First-principles data

1. antiparallel bilayer of BN in Ab Cb stacking, atomic planes listed from the bottom, A/B/C for anions and a/b/c for cations: rev-vdW-DF2 (remark: not checked against measurements; sensitive to the choice of valence shells) energy relative to Ab Ba stacking 3.86 meV per unit cell, interlayer distance between facing atomic planes 3.319 angstrom